[RPBE ΔSCF on r2SCAN+rVV10 geometries] bare θ-TaN(0001), ending in Ta, surface Ta atom (bonded to H and 3 N; level with the adsorbate-free surface's top heavy atom; one of 2 alike) beside reacted hexafluoroacetylacetone (enol) (split into C5HF6O2 (on Ta) and H (on Ta)), coverage 1.12 per nm² (remark: its lab check passed, but had no case like this; the surface is metastable, as it has a lower form; other products may be lower): core-level Ta 4f7/2 binding-energy shift (relative to the substrate's own line) = -0.62 eV
[r2SCAN ΔSCF on r2SCAN+rVV10 geometries] hydroxylated (-111) face of monoclinic-phase ZrO2 bearing 4.5 bridging OH groups per square nanometer, Ta atom (in C12H29N3Ta; bonded to 3 N, and to 2 O of the surface) of the adsorbed product of the step O-H* + Ta(NtBu)(NEt2)3 → O-Ta(NtBu)(NEt2)2* + HNEt2, coverage 0.75 per nm² (remark: not checked against measurements; the product may have lower forms; less sure for a transition metal in a compound): core-level Ta 4f7/2 binding-energy shift (relative to Ta bonded to 4 N in gaseous Ta(NtBu)(NEt2)3) = 0.49 eV, initial-state part of the Ta 4f7/2 shift (relative to Ta bonded to 4 N in gaseous Ta(NtBu)(NEt2)3) = 1.50 eV, final-state (screening) part of the Ta 4f7/2 shift (relative to Ta bonded to 4 N in gaseous Ta(NtBu)(NEt2)3) = -1.01 eV
[r2SCAN ΔSCF on r2SCAN+rVV10 geometries] bare Ta(110) surface, Ta atom (in Cl4Ta; bonded to 4 Cl, and to Ta of the surface) of the adsorbed product of the step TaCl5 → TaCl4* + Cl*, coverage 0.81 per nm² (remark: not checked against measurements; the product may have lower forms; less sure for a transition metal in a compound): core-level Ta 4f7/2 binding-energy shift (relative to Ta bonded to 5 Cl in gaseous TaCl5, after adding the adsorbate-free surface's work function) = -5.77 eV, initial-state part of the Ta 4f7/2 shift (relative to Ta bonded to 5 Cl in gaseous TaCl5, after adding the adsorbate-free surface's work function) = -2.38 eV, final-state (screening) part of the Ta 4f7/2 shift (relative to Ta bonded to 5 Cl in gaseous TaCl5, after adding the adsorbate-free surface's work function) = -3.39 eV
[HSE06 ΔSCF on r2SCAN+rVV10 geometries] bare (0001) face of beta-Si3N4, Ta atom (bonded to 5 Cl, and to N of the surface) of intact adsorbed TaCl5, coverage 0.67 per nm² (remark: not checked against measurements; the surface is metastable, as it has a lower form; partly dissociated, with a bond stretched by over 18%; less sure, as electrons probably drifted into a level that the hole pulls down; less sure for a transition metal in a compound): core-level Ta 4f7/2 binding-energy shift (relative to Ta bonded to 5 Cl in gaseous TaCl5) = -1.45 eV